Sc5Ta [Amm2] by r²SCAN → saturation magnetisation μ_0M_s 0.12 T, Fermi-level spin polarization -4 %